Simulation summary

Compound	Symmetry	Method	Average DOS within approximately ±0.4 eV of the Fermi level [states/eV per atom]
RhNb₄Ti₄	I4/mmm	rev-vdW-DF2	1.369